Calculated properties

Mo1 Nb3 Se8 (Pmm2), +3% biaxial strain parallel to (010), zero out-of-plane strain
functional: r2SCAN
remark: doubtful: the k-mesh, or the interpolation on it, may be too coarse
N(E) within ~0.4 eV of E_F: 0.603 states/eV per atom

Co4GeSi3 (P21), at 5 GPa
functional: r2SCAN
N(E) within ~0.4 eV of E_F: 0.322 states/eV per atom

Hf1 N2 Ta1 (Amm2)
functional: r2SCAN
N(E) within ~0.4 eV of E_F: 0.308 states/eV per atom

B2 N3 Sb1 (Amm2)
functional: LDA
remark: doubtful
N(E) within ~0.4 eV of E_F: 0.107 states/eV per atom

ordered TaS0.5Se1.5 (R3m), +3% biaxial strain parallel to (0001), zero out-of-plane strain
functional: LDA
remark: doubtful
N(E) within ~0.4 eV of E_F: 0.619 states/eV per atom

W3ReS8 (P-6m2), at 4.5 GPa
functional: GFN1-xTB (tight binding)
remark: doubtful: it relaxed to a cell whose proportions differ from the given one's by over 8%
N(E) within ~0.4 eV of E_F: 0.219 states/eV per atom

ordered Hf0.25Zr0.5Ti0.25N (Pmm2), ordered Pmm2 structure with 46% unlike-atom pairs
functional: PBE
N(E) within ~0.4 eV of E_F: 0.299 states/eV per atom

SnSi3Se8 (Pmmm)
functional: BLYP
N(E) within ~0.4 eV of E_F: 0.309 states/eV per atom

Hf1 O4 V1 (Pc), -2% (001) biaxial strain
functional: PBEsol
N(E) within ~0.4 eV of E_F: 0.352 states/eV per atom
near-E_F spin polarization: 94.70 %
largest atomic spin magnetic moment: 0.975 μB
strain energy: 10.23 meV per atom
mean in-plane stress (negative in compression): -7.723 GPa

TiHf2NbO8 (Pmmm), -2.4% biaxial strain in the (100) plane
functional: PBEsol
remark: doubtful
N(E) within ~0.4 eV of E_F: 0.310 states/eV per atom
near-E_F spin polarization: 31.16 %
strain energy: 16.91 meV per atom

spinel LiTi2O4 (Fd-3m), -0.75% (001) biaxial strain
functional: GFN1-xTB (tight binding)
N(E) within ~0.4 eV of E_F: 0.497 states/eV per atom
strain energy: 0.460 meV per atom
mean in-plane stress (negative in compression): -1.343 GPa

Al8 Cu2 Pt1 Ru1 (C222), -2.25% biaxial strain parallel to (001), zero out-of-plane strain
functional: PBEsol
N(E) within ~0.4 eV of E_F: 0.404 states/eV per atom
strain energy: 15.04 meV per atom
mean in-plane stress (negative in compression): -7.485 GPa